Computed values

Within RS-DDH, Zn2CdTe3 (space group #36) is found to have a calculated direct band gap of 1.904 eV.
HgInSbSe (space group #160) was studied in PBEsol, where its arithmetic mean of the Voigt and Reuss shear moduli equals 17.35 GPa, its aggregate Young's modulus Y (VRH) equals 46.04 GPa, its stiffness matrix element C11 equals 69.76 GPa, its stiffness matrix element C12 equals 31.01 GPa, its stiffness matrix element C13 equals 29.47 GPa and its stiffness matrix element C33 equals 79.99 GPa.
Ir8Ga (space group #139) was studied in HSE06, where its density of states N(E) averaged over approximately EF ± 0.2 eV equals 0.751 states/eV per atom.
H3Se2 (space group #1) was studied in r2SCAN, where its CBM effective mass equals 0.62 m_e.
Cu2Au2In3Sn (space group Pmm2) was studied in PBEsol, where its volume per atom equals 19.1 Å3/atom.
Within PBEsol, Y4HfAu5 (space group P4/mmm) is found to have an enthalpy of formation of -0.78 eV per atom.
Within PET-OMAD-S (machine-learned potential), NiCuAl2 (space group #123) (biaxial ε∥ = +1%, (001) plane) is found to have a strain-induced change in total energy of 0.678 meV atom⁻¹ and a mean in-plane normal stress in the tension-positive convention of 0.918 GPa.
ScAgGa (space group #189) was studied in LDA (remark: doubtful: it includes the strain energy of another functional's geometry), where its enthalpy of formation equals -0.46 eV per atom.